DFT results

Crystal & Space group & System & Functional & Remark & Result \\
\hline
KPdAu3C6N6 & P312 & - & PBEsol & doubtful: a missing or small moment may come from starting with too little spin, or none & formation enthalpy 0.41 eV/atom \\
NiAgCu2 & P2/m & - & SCAN & - & formation enthalpy 0.18 eV/atom \\
AgNaI$_6$ & No. 2 & - & PBEsol & - & mean atomic volume 40.9 Å^3/atom \\
Sn$_3$GaNi$_2$Ca$_2$ & No. 8 & external pressure of 0.5 GPa & HSE12s & - & mean atomic volume 20.6 Å^3/atom \\
sulfurous anhydride & No. 41 & - & GLLB-SC & - & direction-averaged hole mass m$_h$ (harmonic mean) 2.369 m₀ \\
SrCa3Au4 & P3m1 & - & PET-OMAD-S (machine-learned potential) & - & mean atomic volume 28.8 Å^3/atom \\
CoIrGe$_2$Si$_2$ & No. 166 & - & r2SCAN & - & density of states N(E) averaged over approximately E$_F$ ± 0.2 eV 0.343 states/eV per atom \\
TaNb2S3Se3 & P3m1 & - & r²SCAN+rVV10 & - & density of states N(E) averaged over approximately E$_F$ ± 0.2 eV 0.598 states/eV per atom \\
RuIr2Ge & Fm-3m & - & r2SCAN & doubtful; without LO-TO splitting & highest phonon wavenumber at q = 0 (without LO–TO splitting) 190 cm-1 \\
carbon bisulfide & No. 136 & external pressure of 2 GPa & LDA & - & mean atomic volume 19.8 Å^3/atom \\
V3PdN & Pm-3m & - & MACE-MPA-0 (machine-learned potential) & - & compression modulus 213 GPa \\
C$_6$H$_8$P$_8$S$_8$ & No. 12 & external pressure of 3 GPa & LDA & - & theoretical E$_g$ 0.00 eV \\